Simulation summary

AuCu3-type LaPd₃
functional: PBEsol
ρ_el-ph (T = 300 K, lowest-resistivity direction): 7.46 micro-ohm cm
ratio of the resistivity along the least conductive direction to that along the most conductive: 1.00
resistivity due to phonon scattering at 77 K, calculated with Ziman's formula: 1.43 micro-ohm cm
phonon-limited temperature coefficient of resistivity α (300 K): 0.348 % per K
Drude relaxation time at 300 K: 31.3 fs
PBEsol plasma energy: 4.58 eV

Ca1 Ga2 Te4 (I422)
functional: r2SCAN+rVV10
compression modulus: 32 GPa

chalcopyrite-type zinc tin antimonide
functional: r2SCAN+rVV10
volume per atom: 31.1 Å³/atom

Gd2HgO4 (C2/m)
functional: r2SCAN
Λ at κ_cum/κ_L = 0.5 (r2SCAN phonon BTE, 300 K): 63.0 nm
4ph scattering rate Γ_4ph normalised by the total rate for heat-carrying modes at 300 K (BTE with r2SCAN force constants): 6.4 %

Mg2AuTaO6 (P21/m)
functional: HSE06
N_v*K* for holes (HSE06): 1.2
HSE06 hole effective mass along the lightest direction: 0.62 m0
m_h* in the heaviest direction (HSE06): 2.96 m0
minimum vertical separation between the two highest valence bands near the VBM (HSE06): 0.20 eV
assured valence-band Fermi surface complexity factor N_v*K* from HSE06: 1.2
assured hole density-of-states effective mass (HSE06): 1.31 m0

S4 Sc3 (I4/mmm)
functional: r2SCAN
calculated density: 3.17 g cm⁻³
energy above the convex hull of competing phases: 49 meV per atom
cohesive energy of the solid: 5.57 eV/atom
DOS at the Fermi level: 0.26 per eV per atom

Zn2SnGeAs4 (I-4)
functional: r2SCAN
net magnetic moment μ: 0.00 μ_B/atom

Cr1 Nb4 Si3 (I4/mcm), gap: HSE06, wavelength: 365, period: 100, width: 30, height: 150
functional: Meep, on PBEsol
365 nm extinction ratio as a wire-grid polarizer: 35.6 dB
transmission of the wire grid at 365 nm: 65 %

Al2 Be1 Te4 (I4̄)
functional: HSE06
ΔE_f: -0.55 eV/atom

Ag1 Ga1 Se1 Te1 (Cc)
functional: r2SCAN's bands fitted to HSE06's (with spin-orbit coupling)
input bandgap (HSE06+SOC): 1.20 eV

Fe2 Mo1 O9 Sr3 (P3̄c1), temperature: 300
functional: r2SCAN+U
remark: without scattering by spins
lattice thermal conductivity along the most conductive direction at 300 K (BTE, r2SCAN+U): 2.12 W m⁻¹ K⁻¹
orientation-averaged κ_ph at 300 K with all elements monoisotopic (Boltzmann transport, r2SCAN with a Hubbard U correction): 1.91 W m⁻¹ K⁻¹
r2SCAN+U phonon thermal conductivity in the a direction at 300 K from Boltzmann transport theory: 1.78 W m⁻¹ K⁻¹
b-axis lattice thermal conductivity κ_l at T = 300 K from Boltzmann transport theory at the r²SCAN+U level: 1.78 W m⁻¹ K⁻¹
c-axis lattice thermal conductivity at 300 K from the Boltzmann transport equation with r2SCAN+U: 2.12 W m⁻¹ K⁻¹

double perovskite strontium aluminum tantalate (Fm3̄m)
functional: r2SCAN with independent particles and HSE06's gap, at long wavelengths
long-wavelength birefringence in the independent-particle approximation: 0.000
long-wavelength refractive index (IPA): 1.97

As2 Li4 Y1 (R3̄m)
functional: r2SCAN
ΔE_f: -0.96 eV/atom

Li1 Nd2 S3 (C2/m)
functional: r2SCAN
shear modulus: 36 GPa
E-modulus: 91 GPa

Al1 C1 N1 Si1 (P3m1)
functional: r2SCAN+rVV10
net magnetic moment μ: 0.00 μ_B/atom

Pd8 Se1 (I4/mmm)
functional: r2SCAN+rVV10
width of the hyperbolic energy window: 0.00 eV
CIE 1976 a,b chroma: 4
CIE L*: 87
CIE a*: 0.00
CIE b*: 4
lowest plasma energy E_p over electric-field directions: 3.85 eV

lutetium carbodiimide (Lu₂(CN₂)₃) (R32)
functional: G0W0 from r2SCAN, before the exciton
calculated fundamental gap from G0W0 without electron–hole interaction: 5.87 eV

ZrTaO4 (P21/c)
functional: r2SCAN+rVV10
remark: the magnetic order is undecided
maximum magnetic moment on an individual atom: 0.15 μB
magnetisation μ_0M: 0.08 T
magnitude of the spin polarization at the Fermi level: 29 %
energy by which FM order is favored over the best competing order: 1 meV per magnetic atom

As2 Li8 Te1 (R3̄m)
functional: HSE06
calculated minimum direct band gap: 2.74 eV
calculated fundamental gap including spin–orbit effects: 1.90 eV

Bi1 O4 Y1 (P2/c)
functional: r2SCANh
volume per atom: 13.0 Å³/atom

As4 Cd1 Mg1 Si2 (I4̄)
functional: r2SCAN+rVV10
ΔE_f: -0.30 eV/atom

Al1 As1 Se1 Zn1 (R3m)
functional: r2SCAN+rVV10
net magnetic moment μ: 0.00 μ_B/atom

Ca2 Ni3 O8 (C2/m)
functional: r2SCAN+U+rVV10
shear modulus: 60 GPa
E-modulus: 160 GPa

Ge1 N3 Sc4(202̄1) (P6₃/mmc)
functional: r2SCAN
surface energy σ: 1.83 J/m²